First-principles data

3C-SiC (F-43m), P on Si's site next to a vacancy of C, 3C polytype, charge 0, spin 1/2, about Cs symmetry, nucleus: C with 4 Si at 1.87 to 1.88 Å, 1.87 Å from the atom with the most spin by r2SCAN on HSE06 geometries (remark: in a test radical the isotropic part was over 25% off the all-electron value) → ¹³C Fermi contact term a 43.6 MHz, anisotropic ¹³C HFC A_aniso (A∥ = A_iso + 2A_aniso) 3.13 MHz
cubic carbon (Fd3̄m), substitutional cadmium dopant, charge 0, spin 1, about C3v symmetry, nucleus: C with 3 C at 1.48 to 1.50 Å and 1 Cd at 1.92 Å, with the most spin, mean of 3 alike by DFT-HSE06 → ¹³C Fermi contact term a 28.1 MHz, anisotropic ¹³C HFC A_aniso (A∥ = A_iso + 2A_aniso) 24.3 MHz, Voronoi spin population of the atom 0.394 electrons, PAW-sphere s spin population of the atom 0.016 electrons, net p-electron spin within the atom's projector augmented-wave sphere 0.265 electrons
α-aluminium oxide (R3̄c), lanthanum-on-aluminum substitution complexed with a carbon-on-oxygen substitution, charge -1, spin 1/2, about C1 symmetry, nucleus: C with 3 Al at 1.89 to 1.96 Å and 1 La at 2.32 Å, part of the defect and with the most spin by DD-PBE0 on HSE06 geometries → ¹³C Fermi contact term a 42.3 MHz, anisotropic ¹³C HFC A_aniso (A∥ = A_iso + 2A_aniso) 65.4 MHz, Voronoi spin population of the atom 0.747 electrons
monoclinic zirconium oxide (P2₁/c), germanium-on-zirconium substitution complexed with a carbon-on-oxygen substitution, charge -1, spin 1/2, on the O site with 4 Zr at a mean 2.21 Å, about C1 symmetry, nucleus: C with 1 Ge at 1.91 Å and 3 Zr at 2.32 to 2.50 Å, part of the defect and with the most spin by r2SCAN on HSE06 geometries (remark: this charge is never the stable one; in a test radical the isotropic part was over 25% off the all-electron value) → ¹³C Fermi contact term a 109 MHz, anisotropic ¹³C HFC A_aniso (A∥ = A_iso + 2A_aniso) 63.0 MHz